Simulation summary

HfZrO4 in Pc, Sc on Hf's site next to Sr on Hf's site, polar orthorhombic phase, Hf and Zr in alternate (001) planes, charge 0, spin 1/2, about C1 symmetry, nucleus: Sc with 7 O at 2.02 to 2.27 Å, part of the defect, 3.75 Å from the atom with the most spin by PBEsol on HSE06 geometries (remark: a lower, rearranged state exists) -> net spin on the atom (in its Voronoi cell) 0.000 electrons
gallium(III) nitride, complex formed by F on the N site and P on the N site, charge +1, spin 1/2, about C1 symmetry, nucleus: N with 4 Ga at 1.92 to 1.96 Å, 3.43 Å from the atom with the most spin, mean of 2 alike by r2SCAN on HSE06 geometries (remark: this charge is never the stable one) -> net spin on the atom (in its Voronoi cell) 0.062 electrons